DFT results

r2SCAN with semicore states gives a Zn atom (bonded to 4 O at 1.92 to 2.05 Å) in amorphous In-Zn mixed oxide with a molar In-to-Zn ratio of 1:2 (undefected host, quenched structure no. 6) (remark: such values missed their lab check; a learned potential made the glass; the sign means little, as η is near 1) a ⁶⁷Zn quadrupole coupling C_Q (eQV_zz/h) of -17.3 MHz.

PW6B95-D3(BJ)//ωB97X-D3(BJ) predicts that the gas-phase protolysis AlFI2 + HI → AlI3 + HF (remark: the same calculation in ωB97M-V missed its lab check on activation energies; the saddle lies below the separated products) has a H(TS) − H(separated reactants) at 298 K on the singlet (S = 0) surface of 0.0 kJ mol⁻¹.

HSE06 on r2SCAN geometries gives substitutionally Ti-doped Zn$_2$SnO$_4$ (P$_{4122}$) (12.5% of Zn sites, 3.1×10²¹ cm⁻³) (neutral dopant in a periodic supercell, site coordinated by 6 O, undoped r2SCAN lattice parameters, without SOC) (remark: not checked against measurements) a calculated band gap of the pristine host of 3.228 eV.

r²SCAN predicts that ordered S-for-Ru substitution (1 per 16 Ru sites) in Ru in P6$_3$/mmc, no. 194 (neutral Ru15S cell of symmetry Pm) (remark: good to about 1 Å³) has a misfit volume per S solute atom with respect to the pure host of 2.1 Å³.